compound, symmetry, case, method, result
Sc2TiN3, No. 139, "phosphorus incorporated on the nitrogen sublattice (PN) (next to 5 Sc and 1 Ti), substitution level 1/15", r²SCAN, lattice constant a 3.164 Å; lattice constant c 13.34 Å; mean distance from the doped site to its 6 nearest neighbours 2.379 Å; change in volume per atom 4.385 %
triclinic CaGe2O5, -, "carbon incorporated on the oxygen sublattice (CO) (site 4 of 5), dopant: C, 10%", HSE, lattice constant a 5.351 Å; lattice constant b 5.701 Å; lattice constant c 7.013 Å; mean distance from the doped site to its 2 nearest neighbours 1.918 Å; change in volume per atom 2.459 %